DFT (PBEsol) gives rhombohedral Sb (R-3m, #166) (+0.5% (0001) biaxial strain) an ε⊥ (normal to the (0001) plane) of -0.500 %. DFT (PBE) gives Li2TaAsO6 (R3) (+1.2% biaxial strain in the (0001) plane) an ε⊥ (normal to the (0001) plane) of -0.754 %.